Relaxed structures from a DFT study of C on O's site in a stack of monoclinic HfO2(010) between Mo(110) electrodes

They can include metastable forms and reference structures, such as a clean host or a free molecule. Learned potentials proposed many of the starting structures, and made any amorphous part.

A periodic cell (CHf56Mo75O111), relaxed in r2SCAN:
243
Lattice="10.59 0 0 -1.6816 10.0883 0 0.6864 0.2743 29.7696" pbc="T T T"
Mo 3.666 1.595 0
Mo 1.241 3.584 0.027
Mo 6.814 7.608 0.025
Mo 9.143 2.887 0.069
Mo 1.406 6.301 0.112
Mo 1.696 8.887 0.063
Mo 9.005 0.193 0.169
Mo 6.686 5 0.167
Mo 4.961 0.574 2.134
Mo 2.738 5.283 2.149
Mo 7.614 1.224 2.171
Mo -0.197 1.908 2.238
Mo 2.466 2.588 2.193
Mo 5.169 3.253 2.153
Mo 7.92 3.946 2.186
Mo -0.025 4.591 2.203
Mo 5.402 5.929 2.183
Mo 8.163 6.668 2.207
Mo 0.26 7.253 2.198
Mo 3.022 7.974 2.152
Mo 5.705 8.638 2.171
Mo 8.447 9.33 2.207
Mo 0.548 9.983 2.179
Mo 8.867 0.23 4.415
Mo 0.995 0.905 4.398
Mo 3.706 1.584 4.371
Mo 6.417 2.259 4.373
Mo 9.117 2.924 4.41
Mo 1.251 3.596 4.39
Mo 3.956 4.272 4.371
Mo 6.664 4.952 4.402
Mo 9.382 5.607 4.425
Mo 1.496 6.268 4.379
Mo 4.219 6.96 4.38
Mo 6.937 7.629 4.382
Mo -0.949 8.307 4.433
Mo 1.769 8.972 4.36
Mo 4.472 9.649 4.395
Mo 2.963 7.944 6.533
Mo 4.943 0.545 6.575
Mo 7.653 1.253 6.583
Mo 10.354 1.904 6.628
Mo 2.522 2.604 6.572
Mo 5.196 3.267 6.591
Mo 7.9 3.944 6.63
Mo 0.018 4.614 6.615
Mo 2.716 5.277 6.574
Mo 5.459 5.97 6.608
Mo 0.289 7.316 6.603
Mo 5.687 8.64 6.636
Mo 8.403 9.309 6.638
Mo 0.55 10.012 6.606
Mo 8.123 6.621 6.684
Mo 4.026 7.021 8.648
Mo 1.103 0.91 8.691
Mo 6.359 2.24 8.679
Mo 9.161 2.863 8.738
Mo 1.78 8.956 8.695
Mo 8.768 0.196 8.803
Mo 3.798 1.662 8.84
Mo 1.38 3.54 8.752
Mo 3.921 4.337 8.803
Mo 9.495 5.61 8.752
Mo -0.943 8.315 8.803
Mo 4.539 9.703 8.776
Mo 6.45 5.028 8.879
Mo 1.406 6.176 8.926
Mo 7.022 7.629 8.913
O 3.48 8.556 10.271
O 6.809 3.484 10.368
O 9.406 4.229 10.374
O 0.448 9.178 10.373
O 9.04 1.491 10.516
O 6.726 6.264 10.664
O 3.566 1.444 10.834
O 1.447 6.475 10.972
Hf 5.046 7.417 11.237
Hf 0.013 2.669 11.295
Hf 5.216 2.556 11.392
Hf -0.322 7.425 11.393
Hf 2.656 4.947 11.601
Hf 7.897 4.757 11.723
Hf 2.104 9.734 11.721
Hf 7.44 9.91 11.758
O 0.258 0.853 12.248
O 5.53 0.757 12.282
O 4.412 5.879 12.314
O 9.64 5.864 12.46
O 1.334 3.569 12.627
O 6.02 8.542 12.651
O 3.963 3.483 12.808
O 6.586 3.481 12.843
O 8.659 8.49 12.758
O 9.261 3.412 12.852
O 0.728 8.48 12.854
O 3.341 8.447 12.957
O 8.123 0.844 13.211
O 2.891 0.803 13.278
O 7.125 5.891 13.263
O 1.946 5.848 13.403
Hf -0.56 9.903 13.831
Hf 0.151 4.883 13.901
Hf 5.373 4.878 13.9
Hf 4.685 9.843 13.872
Hf 2.755 2.577 14.294
Hf 8.022 2.573 14.307
Hf 7.274 7.622 14.298
Hf 2.014 7.622 14.379
O 6.268 1.517 14.933
O 0.988 1.579 14.854
O 5.419 6.655 14.915
O 0.161 6.597 15.032
O 8.684 9.053 15.287
O 1.53 3.97 15.445
O 4.152 3.981 15.357
O 6.768 3.958 15.432
O 9.479 4.002 15.354
O 3.406 9.04 15.427
O 6.053 9.024 15.402
O 0.736 9.053 15.45
O 8.946 1.573 15.817
O 8.076 6.614 15.833
O 3.637 1.575 15.852
O 2.849 6.607 15.927
Hf -0.728 7.752 16.43
Hf 0.147 2.6 16.478
Hf 5.392 2.59 16.462
Hf 4.619 7.632 16.518
Hf 8.141 4.761 16.844
Hf 2.797 4.843 16.945
Hf 2.033 9.899 16.93
Hf 7.296 9.93 16.896
O 10.793 0.838 17.485
O 5.458 0.871 17.569
O 4.673 5.856 17.571
O 9.71 6.023 17.613
O 0.593 8.506 17.946
O 9.388 3.352 17.957
O 1.387 3.478 17.97
O 4.028 3.452 18.049
O 6.683 3.586 17.962
O 5.93 8.497 17.954
O 8.542 8.588 17.981
O 3.261 8.513 18.066
O 2.814 0.85 18.449
O 8.094 0.869 18.415
O 1.858 5.918 18.396
C 8.535 5.875 18.669
Hf 5.41 4.77 19.14
Hf 0.024 4.903 19.141
Hf -0.623 9.906 19.055
Hf 4.687 9.888 19.092
Hf 2.722 2.599 19.517
Hf 8.092 2.634 19.5
Hf 1.939 7.627 19.518
Hf 7.404 7.598 19.48
O 5.619 6.566 20.042
O 0.997 1.556 20.122
O 6.316 1.587 20.13
O 0.23 6.607 20.249
O 8.682 9 20.507
O 9.483 3.92 20.607
O 4.178 3.965 20.561
O 6.838 4.017 20.623
O 0.726 9.039 20.628
O 3.381 9.016 20.562
O 1.533 3.995 20.659
O 5.991 9.037 20.657
O 8.961 1.531 20.999
O 2.92 6.559 20.977
O 3.649 1.57 21.061
O 8.027 6.677 21.233
Hf 4.647 7.605 21.636
Hf 0.147 2.591 21.685
Hf 5.441 2.575 21.68
Hf -0.723 7.64 21.715
Hf 2.861 4.856 22.128
Hf 8.135 4.855 22.127
Hf 2.012 9.88 22.091
Hf 7.288 9.879 22.075
O 5.468 0.836 22.727
O 10.77 0.806 22.685
O 4.692 5.848 22.706
O 9.927 5.848 22.721
O 6.751 3.438 23.134
O 9.392 3.414 23.175
O 1.475 3.473 23.16
O 0.56 8.518 23.158
O 3.218 8.477 23.213
O 5.849 8.467 23.179
O 8.497 8.499 23.22
O 4.107 3.466 23.254
O 8.101 0.78 23.614
O 2.894 0.786 23.694
O 2.027 5.906 23.67
O 7.313 5.843 23.756
Hf 5.537 4.828 24.305
Hf 0.215 4.864 24.254
Hf -0.704 9.906 24.263
Hf 4.6 9.879 24.256
Hf 8.168 2.546 24.667
Hf 2.854 2.564 24.688
Hf 1.864 7.669 24.709
Hf 7.192 7.656 24.706
O 1.08 1.609 25.178
O 0.105 6.644 25.257
O 6.407 1.487 25.358
O 5.396 6.592 25.355
O 9.524 4.002 25.595
O 8.527 9.071 25.677
O 6.931 3.872 25.802
O 4.307 4.027 25.832
O 3.237 9.056 25.76
O 1.619 3.94 25.908
O 0.568 8.985 25.878
O 5.878 8.983 25.895
O 9.25 1.489 26.096
O 3.878 1.671 26.255
O 2.693 6.652 26.334
O 7.989 6.693 26.342
Hf 4.447 7.665 26.81
Hf 0.342 2.568 26.903
Hf 9.747 7.678 26.878
Hf 5.694 2.54 26.994
Hf 8.286 4.828 27.171
Hf 2.972 4.853 27.202
Hf 7.017 10.046 27.219
Hf 1.559 10.142 27.244
O 1.502 1.025 27.612
O 10.046 5.815 27.635
O 7.218 1.31 27.914
O 9.334 3.253 27.939
O 4.548 5.99 28.055
O 6.638 4.096 28.309
O 8.531 9.053 28.323
O 4.967 0.335 28.383
Mo 1.718 1.277 29.644
Mo 10.074 6.003 29.624
Mo 5.05 9.974 29.558
Mo 4.599 4.468 29.652
Mo 5 7.282 29.716
Mo -0.271 8.564 29.703
Mo 7.193 2.476 29.753

A periodic cell (CHf56Mo75O111), relaxed in r2SCAN:
243
Lattice="10.59 0 0 -1.6816 10.0883 0 0.6864 0.2743 29.7696" pbc="T T T"
Mo 3.663 1.609 0.002
Mo 1.239 3.596 0.033
Mo 6.815 7.622 0.023
Mo 9.145 2.901 0.066
Mo 1.406 6.315 0.111
Mo 1.699 8.903 0.064
Mo 9.007 0.207 0.167
Mo 6.686 5.014 0.17
Mo 4.964 0.587 2.135
Mo 2.74 5.295 2.148
Mo 7.618 1.237 2.17
Mo -0.195 1.919 2.237
Mo 2.468 2.599 2.195
Mo 5.172 3.265 2.155
Mo 7.924 3.96 2.186
Mo -0.023 4.604 2.202
Mo 5.405 5.942 2.183
Mo 8.166 6.681 2.206
Mo 0.263 7.266 2.196
Mo 3.025 7.986 2.152
Mo 5.708 8.651 2.169
Mo 8.45 9.342 2.204
Mo 0.551 9.995 2.178
Mo 8.871 0.239 4.413
Mo 0.999 0.914 4.397
Mo 3.711 1.594 4.369
Mo 6.422 2.27 4.373
Mo 9.121 2.934 4.408
Mo 1.254 3.607 4.388
Mo 3.96 4.283 4.371
Mo 6.668 4.963 4.401
Mo 9.386 5.618 4.425
Mo 1.5 6.278 4.379
Mo 4.223 6.971 4.379
Mo 6.942 7.639 4.381
Mo -0.945 8.317 4.431
Mo 1.773 8.982 4.358
Mo 4.476 9.659 4.393
Mo 2.969 7.952 6.529
Mo 4.948 0.554 6.572
Mo 7.658 1.259 6.58
Mo 10.358 1.911 6.622
Mo 2.527 2.612 6.571
Mo 5.203 3.277 6.591
Mo 7.906 3.951 6.63
Mo 0.023 4.621 6.613
Mo 2.721 5.286 6.57
Mo 5.466 5.978 6.607
Mo 0.295 7.325 6.601
Mo 5.694 8.647 6.633
Mo 8.41 9.316 6.637
Mo 0.555 10.02 6.602
Mo 8.129 6.626 6.684
Mo 4.034 7.029 8.646
Mo 1.114 0.916 8.691
Mo 6.367 2.246 8.677
Mo 9.166 2.86 8.731
Mo 1.389 3.542 8.746
Mo 9.506 5.613 8.75
Mo 1.789 8.966 8.691
Mo 8.776 0.2 8.797
Mo 3.808 1.669 8.842
Mo 3.934 4.343 8.8
Mo -0.938 8.319 8.802
Mo 4.544 9.708 8.769
Mo 6.456 5.033 8.886
Mo 1.416 6.182 8.92
Mo 7.028 7.632 8.916
O 3.488 8.558 10.261
O 6.825 3.484 10.373
O 9.419 4.218 10.354
O 0.449 9.191 10.359
O 9.049 1.479 10.516
O 6.739 6.266 10.67
O 3.58 1.456 10.838
O 1.473 6.469 10.967
Hf 5.055 7.423 11.233
Hf 0.025 2.65 11.286
Hf 5.241 2.552 11.395
Hf -0.297 7.42 11.378
Hf 2.691 4.936 11.58
Hf 7.921 4.75 11.722
Hf 2.122 9.74 11.705
Hf 7.465 9.9 11.752
O 5.552 0.748 12.274
O 0.274 0.841 12.26
O 4.455 5.869 12.315
O 9.663 5.841 12.411
O 1.361 3.547 12.609
O 6.051 8.526 12.653
O 9.267 3.391 12.818
O 3.986 3.479 12.798
O 0.757 8.486 12.828
O 8.684 8.474 12.759
O 6.608 3.477 12.863
O 3.376 8.433 12.931
O 8.146 0.826 13.212
O 2.905 0.796 13.274
O 7.166 5.88 13.287
O 2.007 5.816 13.393
Hf -0.542 9.87 13.848
Hf 0.183 4.876 13.867
Hf 5.401 4.887 13.892
Hf 4.706 9.831 13.862
Hf 2.757 2.579 14.259
Hf 8.049 2.552 14.314
Hf 2.029 7.609 14.34
Hf 7.309 7.646 14.285
O 1.017 1.546 14.873
O 6.277 1.507 14.914
O 0.157 6.641 14.88
O 5.448 6.64 14.937
O 9.538 3.922 15.281
O 4.169 3.985 15.342
O 8.708 9.041 15.302
O 1.539 3.947 15.423
O 3.421 9.031 15.413
O 6.074 9.012 15.395
O 6.833 3.916 15.515
O 0.763 9.032 15.458
O 8.962 1.532 15.831
O 3.669 1.57 15.82
O 8.17 6.625 15.793
O 2.789 6.614 15.936
Hf 5.363 2.562 16.423
Hf 0.15 2.552 16.464
Hf 4.601 7.629 16.504
Hf -0.656 7.67 16.456
Hf 8.288 4.87 16.77
Hf 2.809 4.83 16.921
Hf 2.032 9.884 16.934
Hf 7.312 9.878 16.919
O -0.523 5.856 17.404
O 10.775 0.784 17.512
O 5.466 0.894 17.568
O 4.548 5.877 17.555
O 1.433 3.438 17.943
O 5.886 8.51 17.939
O 4.088 3.424 18.039
O 9.411 3.398 17.984
O 8.526 8.432 17.999
O 0.609 8.492 17.958
O 3.243 8.529 18.074
O 6.848 3.954 18.155
O 2.808 0.828 18.438
O 8.084 0.892 18.407
O 1.997 5.84 18.514
C 7.332 5.463 18.552
Hf 0.164 4.846 19.054
Hf -0.652 9.851 19.079
Hf 4.684 9.894 19.104
Hf 5.297 4.915 19.168
Hf 2.751 2.564 19.519
Hf 8.089 2.644 19.54
Hf 7.209 7.422 19.45
Hf 1.933 7.621 19.524
O 1.001 1.537 20.114
O 6.306 1.584 20.126
O 0.108 6.613 20.09
O 5.35 6.676 20.111
O 9.478 3.981 20.538
O 8.654 8.988 20.511
O 1.523 3.975 20.634
O 4.135 3.962 20.619
O 0.706 9.01 20.635
O 3.355 9.03 20.576
O 6.007 8.999 20.628
O 6.799 3.942 20.754
O 8.961 1.548 21.007
O 3.644 1.546 21.059
O 2.761 6.609 21.105
O 8.038 6.617 21.145
Hf 0.133 2.596 21.66
Hf 5.427 2.584 21.702
Hf 4.551 7.649 21.726
Hf 9.841 7.625 21.666
Hf 2.832 4.848 22.142
Hf 8.113 4.832 22.136
Hf 1.983 9.876 22.104
Hf 7.289 9.86 22.052
O 5.455 0.823 22.736
O 10.764 0.808 22.67
O 9.93 5.846 22.691
O 4.64 5.855 22.737
O 1.453 3.472 23.145
O 0.534 8.51 23.15
O 6.727 3.422 23.207
O 9.374 3.411 23.151
O 5.825 8.483 23.187
O 8.474 8.48 23.193
O 4.093 3.458 23.283
O 3.182 8.492 23.255
O 8.098 0.78 23.61
O 2.872 0.785 23.699
O 2.015 5.882 23.732
O 7.283 5.857 23.73
Hf 0.194 4.873 24.246
Hf -0.725 9.899 24.246
Hf 5.513 4.826 24.32
Hf 4.59 9.9 24.278
Hf 8.153 2.545 24.665
Hf 2.832 2.56 24.7
Hf 1.831 7.662 24.725
Hf 7.172 7.657 24.704
O 1.056 1.603 25.171
O 0.064 6.648 25.25
O 6.408 1.488 25.382
O 5.38 6.599 25.365
O 9.505 4.001 25.583
O 8.507 9.068 25.659
O 6.918 3.877 25.821
O 3.213 9.065 25.785
O 1.604 3.93 25.917
O 4.296 4.033 25.857
O 0.545 8.986 25.882
O 5.861 8.986 25.903
O 9.238 1.488 26.106
O 3.873 1.672 26.25
O 7.969 6.693 26.337
O 2.664 6.663 26.36
Hf 4.429 7.67 26.819
Hf 0.328 2.556 26.902
Hf 9.721 7.688 26.88
Hf 5.683 2.552 27.008
Hf 8.276 4.832 27.172
Hf 2.952 4.859 27.209
Hf 6.998 10.049 27.225
Hf 1.564 10.137 27.236
O 1.511 1.033 27.609
O 10.036 5.825 27.63
O 7.217 1.326 27.926
O 9.33 3.264 27.938
O 4.533 5.997 28.063
O 6.628 4.109 28.321
O 8.529 9.065 28.314
O 4.967 0.353 28.383
Mo 1.72 1.289 29.639
Mo 10.077 6.019 29.618
Mo 5.05 9.99 29.561
Mo 4.599 4.48 29.656
Mo 5.002 7.295 29.717
Mo -0.267 8.577 29.703
Mo 7.195 2.493 29.759

A periodic cell (CHf56Mo75O111), relaxed in r2SCAN:
243
Lattice="10.59 0 0 -1.6816 10.0883 0 0.6864 0.2743 29.7696" pbc="T T T"
Mo 3.669 1.6 0.007
Mo 1.251 3.586 0.044
Mo 6.81 7.618 0.025
Mo 9.148 2.89 0.069
Mo 1.398 6.312 0.117
Mo 1.678 8.895 0.074
Mo 9.005 0.205 0.172
Mo 6.685 5.006 0.166
Mo 4.958 0.582 2.134
Mo 2.739 5.288 2.149
Mo 7.613 1.232 2.17
Mo -0.198 1.912 2.242
Mo 2.463 2.59 2.194
Mo 5.17 3.258 2.151
Mo 7.917 3.954 2.185
Mo -0.027 4.597 2.205
Mo 5.401 5.934 2.183
Mo 8.161 6.675 2.21
Mo 0.253 7.255 2.203
Mo 3.021 7.978 2.157
Mo 5.703 8.646 2.171
Mo 8.446 9.337 2.204
Mo 0.545 9.985 2.179
Mo 8.864 0.234 4.413
Mo 0.991 0.907 4.4
Mo 3.704 1.586 4.37
Mo 6.414 2.264 4.373
Mo 9.116 2.928 4.411
Mo 1.247 3.601 4.392
Mo 3.951 4.275 4.37
Mo 6.662 4.956 4.401
Mo 9.377 5.609 4.43
Mo 1.494 6.271 4.38
Mo 4.216 6.965 4.379
Mo 6.937 7.633 4.381
Mo -0.951 8.311 4.438
Mo 1.765 8.976 4.359
Mo 4.47 9.654 4.394
Mo 2.964 7.945 6.531
Mo 4.937 0.546 6.574
Mo 7.651 1.256 6.579
Mo 10.348 1.903 6.623
Mo 2.512 2.603 6.573
Mo 5.196 3.27 6.586
Mo 7.9 3.946 6.639
Mo 0.017 4.615 6.616
Mo 2.716 5.28 6.57
Mo 5.459 5.974 6.606
Mo 0.289 7.316 6.603
Mo 5.687 8.644 6.631
Mo 8.402 9.311 6.644
Mo 0.548 10.015 6.614
Mo 8.115 6.616 6.69
Mo 4.027 7.031 8.646
Mo 1.125 0.896 8.712
Mo 6.356 2.246 8.674
Mo 9.17 2.845 8.736
Mo 1.369 3.533 8.739
Mo 1.776 8.939 8.697
Mo 8.768 0.186 8.798
Mo 3.805 1.677 8.847
Mo 3.916 4.346 8.78
Mo 9.497 5.617 8.755
Mo -0.944 8.3 8.799
Mo 4.538 9.705 8.766
Mo 6.402 5.037 8.904
Mo 1.407 6.171 8.942
Mo 7.015 7.63 8.926
O 3.476 8.552 10.239
O 9.397 4.219 10.33
O 0.415 9.201 10.333
O 6.808 3.486 10.356
O 9.064 1.458 10.496
O 6.713 6.281 10.653
O 3.58 1.441 10.825
O 1.458 6.471 10.965
Hf -0.002 2.653 11.344
Hf 5.006 7.44 11.298
Hf 5.242 2.54 11.42
Hf -0.324 7.428 11.426
Hf 2.669 4.933 11.641
Hf 7.903 4.75 11.739
Hf 2.116 9.746 11.748
Hf 7.465 9.904 11.793
O 5.556 0.738 12.269
O 0.276 0.846 12.266
O 4.443 5.841 12.291
O 9.659 5.824 12.4
O 1.339 3.559 12.606
O 6.058 8.532 12.645
O 8.698 8.47 12.744
O 9.239 3.386 12.798
O 3.97 3.459 12.794
O 6.598 3.468 12.838
O 0.765 8.48 12.82
O 3.395 8.415 12.904
O 8.155 0.836 13.218
O 2.92 0.778 13.282
O 7.151 5.885 13.253
O 2.005 5.818 13.393
Hf 0.165 4.871 13.922
Hf 5.411 4.854 13.945
Hf 4.722 9.834 13.902
Hf -0.538 9.858 13.896
Hf 2.776 2.552 14.326
Hf 7.312 7.606 14.333
Hf 8.039 2.579 14.352
Hf 2.035 7.605 14.369
O 6.287 1.506 14.918
O 1.004 1.551 14.86
O 0.154 6.649 14.862
O 5.435 6.647 14.908
O 9.511 3.918 15.273
O 4.154 3.959 15.344
O 8.703 9.022 15.294
O 1.535 3.953 15.419
O 6.782 3.975 15.431
O 3.415 9.015 15.392
O 6.075 9.007 15.395
O 0.752 9.011 15.452
O 3.628 1.538 15.85
O 8.948 1.542 15.839
O 8.156 6.582 15.799
O 2.795 6.603 15.934
Hf 0.132 2.595 16.47
Hf 5.41 2.569 16.5
Hf -0.688 7.613 16.49
Hf 4.607 7.615 16.53
Hf 2.026 9.875 16.942
Hf 7.323 9.895 16.926
Hf 2.831 4.822 16.955
Hf 8.14 4.823 16.954
O -0.501 5.798 17.366
O 5.464 0.8 17.533
O 10.792 0.83 17.493
O 4.6 5.847 17.513
O 6.713 3.284 17.922
O 1.428 3.45 17.949
O 5.888 8.518 17.941
O 4.061 3.417 18.015
O 9.414 3.393 18
O 0.608 8.486 17.96
O 8.562 8.523 17.992
O 3.246 8.476 18.07
O 2.833 0.824 18.463
O 8.129 0.823 18.46
O 1.996 5.851 18.515
C 7.446 5.767 18.582
Hf 0.151 4.869 19.044
Hf 5.605 4.916 19.052
Hf -0.634 9.892 19.061
Hf 4.673 9.889 19.099
Hf 2.786 2.608 19.505
Hf 8.057 2.64 19.467
Hf 1.933 7.62 19.521
Hf 7.242 7.574 19.47
O 6.296 1.548 20.146
O 1.011 1.566 20.104
O 0.105 6.629 20.091
O 5.381 6.653 20.121
O 9.477 3.998 20.535
O 8.669 9.044 20.53
O 1.538 3.995 20.632
O 4.181 3.966 20.597
O 0.704 9.023 20.641
O 3.335 9.026 20.57
O 6.827 3.939 20.698
O 5.942 9.068 20.696
O 8.963 1.57 21.011
O 3.637 1.557 21.069
O 2.764 6.62 21.119
O 8.043 6.675 21.195
Hf 0.135 2.608 21.623
Hf 5.431 2.597 21.655
Hf -0.741 7.647 21.654
Hf 4.574 7.638 21.681
Hf 7.291 9.898 22.035
Hf 2.874 4.841 22.091
Hf 8.137 4.859 22.079
Hf 1.995 9.884 22.083
O 5.448 0.842 22.747
O 10.773 0.841 22.681
O 4.661 5.862 22.741
O 9.953 5.862 22.682
O 1.476 3.475 23.143
O 6.749 3.444 23.171
O 9.393 3.441 23.151
O 0.542 8.517 23.16
O 5.828 8.477 23.213
O 8.486 8.511 23.212
O 4.115 3.464 23.292
O 3.188 8.504 23.263
O 8.1 0.788 23.618
O 2.874 0.786 23.71
O 2.032 5.879 23.735
O 7.307 5.862 23.738
Hf 0.211 4.88 24.208
Hf -0.721 9.911 24.226
Hf 4.59 9.904 24.247
Hf 5.531 4.841 24.282
Hf 8.165 2.565 24.619
Hf 2.832 2.567 24.66
Hf 1.841 7.665 24.692
Hf 7.18 7.667 24.675
O 1.059 1.609 25.177
O 0.068 6.649 25.253
O 6.416 1.5 25.375
O 5.39 6.601 25.371
O 9.541 3.998 25.59
O 8.514 9.078 25.679
O 6.946 3.884 25.8
O 3.219 9.071 25.796
O 1.626 3.928 25.931
O 4.335 4.048 25.87
O 0.554 8.988 25.888
O 5.868 8.995 25.916
O 9.239 1.501 26.103
O 3.886 1.694 26.253
O 7.979 6.699 26.346
O 2.674 6.671 26.366
Hf 4.445 7.672 26.797
Hf 9.735 7.682 26.849
Hf 0.33 2.564 26.876
Hf 5.706 2.572 26.954
Hf 8.298 4.83 27.136
Hf 2.974 4.869 27.177
Hf 7.024 10.05 27.196
Hf 1.585 10.154 27.2
O 1.52 1.04 27.614
O 10.047 5.826 27.642
O 7.208 1.303 27.93
O 9.336 3.259 27.95
O 4.537 6.005 28.079
O 6.663 4.104 28.305
O 8.533 9.069 28.334
O 4.96 0.313 28.402
Mo 1.722 1.29 29.632
Mo 10.07 6.012 29.62
Mo 5.046 9.98 29.562
Mo 7.194 2.486 29.745
Mo 4.582 4.48 29.665
Mo 4.999 7.293 29.722
Mo -0.278 8.577 29.71
